Calculated properties

compound; symmetry; case; measured; theory; remark; workfunction [eV]
Ru; -; (10-10) film, about 12 Å thick, with Fe for the outermost Ru; -; PBE; -; 4.7
TiNbC2; R-3m; (10-10) surface, 4.5 Å film; -; r2SCAN+rVV10; -; 4.3
HfZr5Au2Ag(1 0 0) surface; Fmm2; 4.6 Å thick film; -; PBEsol; -; 3.9
Al2AsSb(11-20) surface; R3m; 6.3 Å thick film; -; LDA; -; 5.1
TeSe; P4/mmm; (110) surface, 11.5 Å film; -; PW91; -; 4.9
NiCu(1 0 0) surface; C2/m; 4.0 Å thick film; -; revPBE; -; 4.9
MoReS4; Pmmn; sheet, thickness 1 layer; -; PBE; -; 4.3
W2MoReS8; Pm; sheet, 2 layers; -; r2SCAN+D3(BJ); -; 4.1
C40 CrSi2(0001) surface; -; 10.5 Å thick film; CrSi2 (P6222): work function 3.7 eV; optB86b-vdW; -; 4.4
NbC; -; (110) film, around 13 angstroms thick, outermost niobium swapped out for titanium; -; PBEsol; -; 3.7
TiCrC2(11-20) surface; R-3m; 4.4 Å thick film; -; PBE; doubtful; 4.2
Ta3GeSi5(0 0 1) surface; C2; 6.6 Å thick film; -; PBEsol; -; 4.3